Computed values

When C6H6N2O2 (#33) is calculated with r2SCAN+D3(BJ) (remark: without LO-TO splitting), the top zone-centre optical mode is 3492 cm^-1.
We ran MACE-MPA-0 (machine-learned potential) on Ag3NiRh2 (#12) (remark: without LO-TO splitting) and found that its top zone-centre optical mode is 195 cm^-1.